First-principles data

| compound | space group | method | phonon-limited resistivity at 300 K [μΩ cm] |
|---|---|---|---|
| antiperovskite AlLa3N | Pm-3m | PBEsol | 32.3 |